ωB97M-V//ωB97X-D3(BJ) run on the gas-phase dissociation VH(vinyl)3⁺ (rearranged) → V(vinyl)3 + H⁺ (remark: not checked against measurements; unsure, as CCSD(T) disagrees) finished: dissociation energy at 0 K = 11.20 eV
ωB97M-V//ωB97X-D3(BJ) run on gas-phase dissociation Sb(SMe)3⁺ → Sb(SMe)2 + SMe⁺ (rearranged) (remark: not checked against measurements) finished: dissociation energy at 0 K = 2.26 eV
ωB97M-V//ωB97X-D3(BJ) run on gas-phase dissociation CoCp(C4H6)⁺ → CoCp⁺ + 1,3-C4H6, ligand: butadiene (remark: not checked against measurements; the double hybrid and the other functionals disagree) finished: dissociation energy at 0 K = 2.48 eV
ωB97M-V//ωB97X-D3(BJ) run on gas-phase dissociation Hf(OMe)4(OMe2)⁺ (rearranged) → Hf(OMe)3(OMe2) + OCH3⁺ (rearranged) (remark: not checked against measurements) finished: dissociation energy at 0 K = 4.30 eV